Simulation summary

[RPBE-D3//r2SCAN+rVV10] benzaldehyde adsorbed on amorphous SiO2 with 4.1 OH per nm², coverage 0.69 per nm², intact (remark: the same calculation in r2SCAN+rVV10 missed its lab check; one small patch, and a learned potential made the glass; the surface is metastable, as it has a lower form; at best metastable, as a reacted form is lower in r2SCAN+rVV10): adsorption energy (negative if bound) = -1.23 eV